tetragonal BaGdO (P4/nmm, tetragonal) by r²SCAN => E_f -2.02 eV atom⁻¹
NiRuTaO6 (Pmmm) by r²SCAN+U => E_f -1.98 eV atom⁻¹
trigonal PdIn₂SiSe₆ (P3₁, trigonal) by r²SCAN+rVV10 => crystal density 5.27 g/cm3, energy above the convex hull of competing phases 50 meV per atom, cohesive energy Ec 3.59 eV atom⁻¹
monoclinic Zn₂GeO₃ (C2/c, monoclinic) by r²SCAN => magnetic moment per atom 0.00 μB/atom
orthorhombic Ag₄CoS₃ (Pca2₁, orthorhombic) by r²SCAN+rVV10 => magnetic moment per atom 0.00 μB/atom
tetragonal Ba₃Ir₅O₁₅ (P4/mbm, tetragonal) by r²SCAN => E_f -1.44 eV atom⁻¹
monoclinic Y₂ZnRuO₆ (P2₁/m, monoclinic) by r²SCAN (remark: the magnetic order is undecided) => maximum on-site magnetic moment 1.17 μB, μ0M 0.19 T, E(lowest non-FM order) − E(FM) 0.0 meV per magnetic atom
YMgFe2 (P63/mmc) by r²SCAN => crystal density 4.84 g/cm3, energy above the convex hull of competing phases 356 meV per atom, cohesive energy Ec 3.49 eV atom⁻¹, density of states at the Fermi level 0.76 per eV per atom
orthorhombic Ta₂Mn₂Fe₂Si₅ (Ibam, orthorhombic) by r²SCAN => E_f -0.41 eV atom⁻¹
CsK6NaGe4Si4 (Pbca) by r²SCAN => mean atomic volume 32.5 Å3/atom
monoclinic Ag₂CuPO₄ (C2/c, monoclinic) by r²SCAN+rVV10 (remark: the magnetic order is undecided) => magnetic moment per atom 0.12 μB/atom
rhombohedral Al₃RhO₆ (R3̄, rhombohedral) by r²SCAN+rVV10 => E_f -2.63 eV atom⁻¹
cubic Ca₃Rh₄Sn₁₃ (Pm3̄n, cubic) by r²SCAN => mean atomic volume 23.2 Å3/atom
orthorhombic yttrium trifluoride (Cmcm, orthorhombic) by the RPA on the bulk modulus (on r²SCAN's orbitals) => B_RPA 121 GPa
high quartz (silicon dioxide) by r²SCAN => calculated E_gap 6.29 eV [measured: SiO2 (phase not stated): band gap = 9.0 eV (300 K)]
cubic Er₃CoBr₃ (I4₁32, cubic), NM calculation by r²SCAN+rVV10 => mean atomic volume 25.1 Å3/atom
monoclinic K₂NaCr₃H₁₂ (C2/c, monoclinic) by r²SCANh => calculated direct gap Eg^dir 3.04 eV, crystal density 2.21 g/cm3, energy above the convex hull of competing phases 22 meV per atom
hexagonal CoFeIn₂AlO₇ (P6₃mc, hexagonal) by r²SCAN+U => mean atomic volume 11.5 Å3/atom
cubic magnesium telluride(110) slab (F4̄3m, cubic) by r²SCAN => surface energy per unit area 0.38 J/m2
Ba3SrCa4Re8O24 (Pm) by HSE => E_f -2.00 eV atom⁻¹
Y2HfH7 (P-3m1) by the RPA on the rivals' mixture (on r²SCAN's orbitals) => energy relative to the competing phase assemblage in the random-phase approximation 42 meV per atom
monoclinic MnFeF₆ (C2/c, monoclinic) by HSE => average altermagnetic splitting ⟨ΔE⟩ from HSE06 0.110 eV
rhombohedral MnTcO₃ (R3̄, rhombohedral) by r²SCAN+U => calculated E_gap 1.52 eV
orthorhombic ordered K₀.₅Na₀.₅Ba₀.₅Sr₀.₅Ir₃Ge₃ (Pmm2, orthorhombic) by r²SCAN => E_f -0.57 eV atom⁻¹
trigonal Zn₂MnSnO₆ (P3̄1c, trigonal) by r²SCAN+U+rVV10 => crystal density 6.15 g/cm3
tetragonal Co₄Sn₅ (P4̄c2, tetragonal) by r²SCAN => maximum on-site magnetic moment 1.43 μB, μ0M 0.00 T, Fermi-level spin polarization magnitude 30 %
ScPdBe2 (Fm-3m), (110) surface by r²SCAN => E_vac − EF 3.23 eV
cubic Co₄Pd₁₂S₇ (I4̄3m, cubic) by r²SCAN => mean atomic volume 15.1 Å3/atom
tetragonal BaAg₂SiS₄ (I4̄2m, tetragonal) by G0W0 with spin-orbit coupling => calculated E_gap 2.17 eV [measured: band gap = 2.2 eV (tetragonal)]
monoclinic Tl₃GaSb₄ (Cm, monoclinic) by r²SCAN+rVV10 => crystal density 7.75 g/cm3, energy above the convex hull of competing phases 87 meV per atom, cohesive energy Ec 2.64 eV atom⁻¹, density of states at the Fermi level 0.26 per eV per atom
tetragonal KMn₂S₂ (I4/mmm, tetragonal) by r²SCAN+rVV10 => E_f -1.06 eV atom⁻¹
orthorhombic Mn₄Co₄BeAl₅ (Cmmm, orthorhombic) by r²SCAN => mean atomic volume 12.0 Å3/atom